Task: estimate the r2SCAN+rVV10 result for the ligand transfer F* + NbCl5 → Cl* + NbFCl4, which hands Cl to a top Zn atom (originally bonded to 4 F and 1 O) on fluorinated wurtzite ZnO(10-10), with 11.9 F per nm² (1.34 nm² cell) (remark: the surface is metastable, as it has a lower form).
Answer: r(Cl-Zn) at the TS, bond formed 2.34 Å, r(Nb-F) at the TS, bond formed 1.92 Å, Nb-Cl separation at the saddle point (bond broken in the reaction) 3.25 Å, F-Zn interatomic distance at the saddle point, shorter of two bonds the reaction breaks 2.90 Å, F-Zn distance at the transition state, a bond that the reaction breaks, longer of two 3.53 Å and lower bound on the imaginary frequency of the transition state 41 cm-1

Task: estimate the r2SCAN+rVV10 result for the ligand transfer F* + SiCl2(CH3)2 → Cl* + SiFCl(CH3)2, which hands Cl to a top Zn atom (originally bonded to 5 F) on ZnF2(110) (1.65 nm² cell).
Answer: r(Cl-Zn) at the TS, bond formed 2.32 Å, r(Si-F) at the TS, bond formed 1.98 Å, Si-Cl separation at the saddle point (bond broken in the reaction) 2.36 Å and lower bound on the imaginary frequency of the transition state 77 cm-1